Calculated properties

- Mo3Si [Pm-3n], Sn on Si's site: PBEsol on r2SCAN geometries (remark: not checked against measurements) dissolution energy of Sn with elemental bulk Sn and Si as reference states 1.86 eV
- amorphous In-Ga-Zn oxide (In:Ga:Zn = 4:1:1), O atom (neighbours Zn at 2.03 Å (which has 5 O), In at 2.05 Å (4 O), In at 2.11 Å (4 O); 2.75 Å from the defect) at an O vacancy holding two H (charge 0; as two H on metals; the missing O was bonded to 4 In; nearest metals In at 2.1 Å, In at 2.2 Å, In at 2.3 Å, In at 2.4 Å and Ga at 3.2 Å): r2SCAN ΔSCF (remark: not checked against measurements; a learned potential made the glass) O 1s XPS binding energy shift vs. the mean over O atoms in the defect-free film -0.08 eV
- Si DB (three Si back bonds) with the DB atom replaced by B near the Al₂O₃/Si(001) interface, 0.9 Å into the Si from interface 1, the upper (001) face of Si against Al2O3: HSE (remark: one site in one model; not checked against measurements) passivation reaction energy (negative if exothermic) exchanging atoms with α-rhombohedral B and Si (Fermi level at mid-gap of Si) 0.32 eV
- ordered Mg₀.₅Zn₀.₅O [Pmc2₁], rhodium replacing magnesium, an ordered alloy, in the growth that favours it most, with chemical potentials relative to the elements of 0 eV for Rh and -4.36 eV for Mg: r2SCAN with HSE06 band edges (remark: the host itself is unstable; the chemical potentials are unsure; not checked against measurements) ΔEf(q = +2) with the Fermi energy at the VBM -1.07 eV, ΔEf(q = +1) with the Fermi energy at the VBM 0.03 eV, ΔEf(q = 0) with the Fermi energy at the VBM 2.00 eV, ΔEf(q = -1) with the Fermi energy at the VBM 5.88 eV, ΔEf(q = -2) with the Fermi energy at the VBM 10.69 eV, formation energy ΔEf with the Fermi level at the center of the bandgap 1.96 eV
- clean Si0.5Ge0.5(001)-2×1, band of the rock of GeH3 bonded to Si (mixed with the motion of the slab's own bonds; 2 modes per cell) at the reacting site after the step GeH4(g) → GeH3* + H* (at the two atoms of one dimer (bare Si and bare Si)), 2.5 nm² cell: rev-vdW-DF2 (remark: not checked against measurements; the product may have lower forms) per-cell infrared absorption intensity for light polarized normal to the surface 1.2 km/mol
- interstitial oxygen near the interface between amorphous HfO₂ and monolayer MoS₂, 5.5 Å into the amorphous HfO2 from interface 1, bonded to 1 Hf + 1 O at charge +1, bonded to 3 Hf at charge -2: r2SCAN+rVV10 (remark: one site in one model; includes a wider rearrangement of the stack; the defect moves or rebonds away from this site; its depth differs with its charge; the same calculation in HSE06 missed its lab check) defect effective U parameter centered on charge state 0 0.93 eV, defect effective U parameter centered on charge state -1 -0.04 eV
- diamond cubic elemental silicon, complex formed by arsenic at a substitutional site and interstitial nitrogen, net spin 0 μB at charge +2 and 1 μB at charge +1: HISS (remark: one charge is never the lowest (negative U); the pair isn't bound at some charges) mass-weighted lattice relaxation ΔQ between the +2 and +1 charge states 1.43 amu^½ Å, largest atom displacement on changing charge state, +2/+1 0.23 Å
- CaF₂(111), reaction CaH* + F* + H2(g) → CaH2* + HF(g) at a top Ca atom (originally bonded to 7 F), 1.52 nm² cell: rev-vdW-DF2//r2SCAN+rVV10 (remark: not checked against measurements) reaction energy of ligand uptake 2.47 eV